1. Si(111):H (1 H per top Si), etch step (*Si)GeH(OH)2 → *Si(OH) + GeH(OH)(g) (GeH(OH) leaving), cell area 1.15 nm²: r2SCAN+rVV10 (remark: this method missed its lab check on desorption) ΔE for the reaction giving separated products 1.19 eV
2. second transition state in the aqueous cleavage of the Si-N bond of Si(NH2)2F-NHSiH3 (a cluster model of silicon nitride) by water (helped by acetic acid), 3 further explicit waters, etchant at 1 mol/L, associative path; at this point: H transfer: B3LYP-D4/C-PCM silicon–nitrogen separation along the bond to the leaving group 1.727 Å, absolute value of the imaginary frequency 691 cm-1
3. low-cristobalite SiO2(101) carrying 4.9 Si-H moieties per nm², HfCl4 adsorbed, surface cell area 1.63 nm²: transition-state theory on HSE06-D3(BJ)//r2SCAN+rVV10 (remark: not checked against measurements) log10 of the rate coefficient for molecular desorption in s⁻¹ at 150 °C 10.9, log10 of the rate coefficient for molecular desorption in s⁻¹ at 250 °C 11.9, log10 of the rate coefficient for molecular desorption in s⁻¹ at 350 °C 12.6, log10 of the rate coefficient for molecular desorption in s⁻¹ at 450 °C 13.1
4. 4-formula-unit SrTiO3 perovskite supercell with 1 La substituted for Sr and 1 Al for Ti, minimum-energy configuration among those tried, (001) film, biaxial strain ε∥ = +2%, SG P1, apc ≤ bpc: PBEsol on r2SCAN+rVV10 geometries (remark: not checked against measurements; for one orientation of the dopants) average strontium Born charge along a 2.60 e, average Born effective charge of Sr along the b axis 2.59 e, Born effective charge along c averaged over all Sr ions 2.57 e, average lanthanum Born charge along a 4.34 e, average Born effective charge of La along the b axis 4.23 e, Born effective charge along c averaged over all La ions 4.12 e
5. the gas-phase dissociative electron attachment e⁻ + InH3(OH2) → InH2(OH2) + H⁻: r2SCAN-D4//ωB97X-D3(BJ) (remark: not checked against measurements) Eth (thermochemical, 0 K) 2.32 eV
6. gas-phase reaction CH3C(CH2)NC(CH3)NCCH2 → CH3C(CH2)NCCH2 + CH2CNH: PBE0-D3(BJ) (remark: not checked against measurements) molar reaction enthalpy at 298 K 129.9 kJ/mol, entropy of reaction at 298 K and 1 bar 168 J/(mol K)
7. scandium monosilicide(1 3 0) slab (Cmcm), outer planes as cut: Si/Sc/Sc/Si at depths of 0.0/0.4/0.8/1.2 Å, axes: 4.0 × 9.9 × 3.7 Å: rev-vdW-DF2 (remark: not checked against measurements) surface energy σ 1.9 J m-2
8. the reaction SiHCl3* → SiCl3* + H* on Mo(321): r2SCAN+rVV10//rev-vdW-DF2 (remark: not checked against measurements) ΔE_rxn (species adsorbed separately) -1.22 eV
9. amorphous InGaZnO4 surface at a coverage of 6.9 OH per nm², surface O atom (bonded to Zn, and to W of the adsorbate; 0.3 Å below the adsorbate-free surface's top heavy atom) beside intact adsorbed WF6, surface coverage 0.86 nm⁻²: r2SCAN ΔSCF on r2SCAN+rVV10 geometries (remark: its lab check passed, but had no case like this; one small patch, and a learned potential made the glass; the surface is metastable, as it has a lower form; a bond of the surface opens) O 1s binding energy (referenced to the vacuum level of the adsorbate-free surface, calibrated to one measured line) 536.27 eV, XPS chemical shift of O 1s from the substrate component 1.72 eV, O 1s CLS in the initial-state approximation, relative to the substrate peak 1.31 eV, final-state component of the O 1s CLS (referenced to the substrate line) 0.41 eV
10. α-gallia, As incorporated on the O sublattice: r2SCAN with HSE06 band edges (remark: such peaks were too low in GaN; this method missed its lab check on levels) emission peak energy for radiative hole capture in charge state -1 2.44 eV
11. gas-phase reaction Sb(NHtBu)3 → Sb(NH2)(NHtBu)2 + Me2C=CH2: r2SCAN-D4//PBE0-D3(BJ) (remark: not checked against measurements) enthalpy change of the reaction at 298 K 58.6 kJ/mol
12. N2H4 on the bare (010) surface of orthorhombic NiSi (Pnma, b the shortest lattice parameter), coverage 0.89 per nm², reacted: split into 2 × NH2 (on Si), 1 N-N bond opened: vdW-DF2 (remark: not checked against measurements; the thin slab distorts; the surface is metastable, as it has a lower form; other products may be lower) reactive adsorption energy relative to the gas-phase molecule (negative = exothermic) -3.47 eV